Simulation summary

## AuCu3-type YIn3 (#221), crystal structure from r2SCAN
r²SCAN + Boltzmann transport with a constant relaxation time results
remark: this method missed its lab check on Hall coefficients for a constant mean free path
ordinary R_H (295 K, B → 0): -3.53 ×10⁻¹⁰ m³/C

## CrB-type YSi, with b the longest axis and c the shortest
PBEsol + Boltzmann transport with electron-phonon scattering results
remark: the same calculation in r2SCAN missed its lab check on Hall coefficients for a constant mean free path; so anisotropic that a polycrystal's value can lie far from the mean
ordinary Hall effect (OHE) coefficient in a weak a-axis magnetic field at 295 K (negative for electrons): 0.981 ×10⁻¹⁰ m³/C
ordinary low-field Hall coefficient R_H for B ∥ b at 295 K (negative for electrons): 4.39 ×10⁻¹⁰ m³/C
ordinary part of the weak-field Hall coefficient at 295 K for H//c (R_H < 0 if electron-like): 5.38 ×10⁻¹⁰ m³/C
direction-averaged ordinary low-field Hall coefficient R_H at 295 K (negative for electrons): 3.58 ×10⁻¹⁰ m³/C
phonon-limited Hall mobility at 295 K from direction-averaged transport coefficients: 16 cm²/(V s)